The (11-20) surface of YAlO3 (R-3c) (5.3 Å film) was studied in PBE0@PBE, where its ionization potential equals 7.91 eV.
Within DFT-PBEsol, ordered Sc$_{0.5}$In$_{0.5}$N(11$\bar{2}$0) (No. 156) (7.1 Å film) is found to have a surface energy of 1.55 J/m².